Calculated properties

Sn3Si5 (space group Pmm2), neutral Si-on-Sn antisite (site 1 of 3), 32-atom cell, Si-rich by SevenNet-0 (machine-learned potential) → ΔEf 0.0 eV
Ti2IrRh9 (space group P4/mmm), neutral Ti vacancy, 48-atom cell, from the pure elements by HSE (remark: doubtful: it includes the strain energy of another functional's geometry) → ΔEf 5.3 eV
scandium silicide (Sc3Si5) (space group No. 157), neutral silicon vacancy (6-fold site), scandium-rich, 24 atoms/cell by AM05 (remark: doubtful: it includes the strain energy of another functional's geometry) → ΔEf 0.0 eV
Zn4Be2SSe5 (space group No. 156), neutral beryllium antisite on the zinc site (site 1 of 4), 48-atom simulation cell, with respect to the elemental phases by r²SCAN → ΔEf -0.2 eV
strontium tin phosphide (Sr4SnP) (space group No. 123), neutral tin antisite on the phosphorus site, 24-atom simulation cell, with respect to the elemental phases by r²SCAN+SOC (remark: doubtful: it includes the strain energy of another functional's geometry) → ΔEf 1.1 eV
Ca5Mg4Y intermetallic (space group No. 123), neutral yttrium vacancy, 40-atom simulation cell, with respect to the elemental phases by r²SCAN+D3(BJ)-ATM (remark: doubtful) → ΔEf 1.0 eV
Pd4Ag2Cu3 intermetallic (space group No. 12), neutral interstitial hydrogen atom, 36-atom simulation cell, with respect to the elemental phases by PET-OMAD-S (machine-learned potential) → ΔEf -0.4 eV
IrPt2Zn intermetallic (space group No. 65), neutral zinc antisite on the platinum site, 32-atom simulation cell, with respect to the elemental phases by r²SCAN → ΔEf 0.0 eV
CrIr2Rh intermetallic (space group No. 119), neutral rhodium vacancy, 32-atom simulation cell, with respect to the elemental phases by GGA-PBEsol → ΔEf 2.9 eV
tungsten boride (W3B) (space group No. 63), neutral boron vacancy, boron-rich, 24 atoms/cell by BLYP (remark: doubtful: it includes the strain energy of another functional's geometry) → ΔEf 1.6 eV
Fe6BSi2 (space group No. 157), neutral iron antisite on the silicon site, 27-atom simulation cell, with respect to the elemental phases by GGA-PBEsol (remark: doubtful) → ΔEf 1.8 eV
francium thallium chloride (FrTl2Cl3) (space group No. 139), neutral thallium antisite on the francium site, 30-atom simulation cell, with respect to the elemental phases by DFT-LDA (remark: doubtful: it includes the strain energy of another functional's geometry) → ΔEf 2.2 eV